Pb$_2$Cd$_6$Se$_4$TeS$_3$ (No. 42) by PET-OMat-S (machine-learned potential) (remark: doubtful: the cell and its end members may not have kept one structure) => enthalpy of mixing ΔH$_{mix}$ from the Pmm2 end members PbCd$_3$Se$_2$Te$_2$ and PbCd$_3$Se$_2$S$_2$ 1.308 meV per atom